DFT results

Ba5SrSO5 (Cm) by SCAN+rVV10 (remark: doubtful: it includes the strain energy of another functional's geometry) → energy of mixing from Ba5SrO6 and Ba5SrS6 in the C2/m structure 66.55 meV/atom